Calculated properties

HSE06 hybrid DFT run on CsLaSTe (R3m), -1.2% biaxial strain in the (0001) plane finished: volume per atom = 37.1 Å³/atom
SOGGA run on monoclinic PbSnMgSe3 (P21/m, #11) finished: volume per atom = 27.5 Å³/atom
MACE-MPA-0 (machine-learned potential) run on Al3BAs3Sb (Amm2) finished: volume per atom = 22.2 Å³/atom
DFT (PBEsol) run on HgN2 (C2/m), at 0.5 GPa finished: volume per atom = 22.5 Å³/atom
DFT (PBEsol) run on HgMgSeTe (R3m) finished: volume per atom = 30.8 Å³/atom
DFT (PBEsol) run on Li9Zn2 (C2/m) finished: volume per atom = 16.9 Å³/atom
rev-vdW-DF2 run on HfSnPtSe6 (R3), at 2 GPa finished: volume per atom = 23.3 Å³/atom
r2SCAN meta-GGA run on hexagonal Hf2Cr3Si (P63/mmc, #194) finished: volume per atom = 14.6 Å³/atom